According to DFT-HSE06, Ir1 La6 O12 [R-3] (uniaxial strain ε = +1.6% along [0001]) has a computed band gap of 2.28 eV.